Computed values

According to DFT (PBEsol), Ta<sub>3</sub>Ti<sub>2</sub> in C2/m has a wavenumber of the lowest-lying optical phonon at the Brillouin zone centre (negative if imaginary) of 58.62 cm-1. At the DFT (PBEsol) level, CdHgS<sub>4</sub>Zn<sub>2</sub> in I-4 (remark: without LO-TO splitting) shows an ω<sub>max</sub>(Γ) of 319 cm-1. At the DFT (PBEsol) level, Si-III (+5.4% shear strain between [001] and [110]) shows a strain-induced change in total energy of 10.18 meV atom⁻¹ and a τ of 3.155 GPa. According to rVV10, ZrSSe in Pmn21 has a wavenumber of the lowest-lying optical phonon at the Brillouin zone centre (negative if imaginary) of 17.98 cm-1. According to rSCAN, PtSnTi<sub>6</sub> in Pm-3 has an atomic volume of 17 Å³/atom. According to r2SCAN meta-GGA, TaO in R-3m (on the lattice of VO) has a wavenumber of the lowest-lying optical phonon at the Brillouin zone centre (negative if imaginary) of 448.6 cm-1. At the optPBE-vdW level, C<sub>3</sub>Ge<sub>4</sub>Si<sub>3</sub>Sn<sub>2</sub> in Cm shows a density of states within about 0.4 eV of the Fermi energy of 0.179 states/eV per atom and an energy of mixing ΔE<sub>mix</sub> (reference states: Ge<sub>2</sub>SiC and Sn<sub>2</sub>SiC, both in space group P3m1) of 11.08 meV atom⁻¹. According to TASK, GePd<sub>2</sub>SiTi<sub>2</sub> in R3m (+2.4% biaxial strain in the (0001) plane, other dimensions held) has a theoretical band gap of 0.8 eV. According to PET-OMat-S+D3(BJ) (machine-learned potential), AlNaSe<sub>2</sub> in C2/c (+0.8% biaxial strain in the (001) plane) (remark: doubtful: it relaxed to a cell whose proportions differ from the given one's by over 8%) has a wavenumber of the lowest-lying optical phonon at the Brillouin zone centre (negative if imaginary) of 87.35 cm-1. At the HSE12s level, Fe<sub>4</sub>MnSc in F-43m shows a density of states within about 0.4 eV of the Fermi energy of 0.553 states/eV per atom, a spin polarization around the Fermi energy of -29.57 % and a largest local magnetic moment (spin contribution) of 4.459 Bohr magnetons. At the r²SCAN+rVV10 level, BSe in P-3m1 shows a density ρ of 4.524 g/cm3, a mean nearest-neighbour distance of 1.888 Å, a lattice parameter a of 3.258 Å, a unit-cell edge length c of 7.169 Å and a minimum distance from B to any other atom of 1.682 Å. At the DFT-LDA level, As<sub>2</sub>GaIn in Cmmm shows a maximum zone-centre phonon frequency ω<sub>max</sub> of the modelled cell of 270.6 cm-1.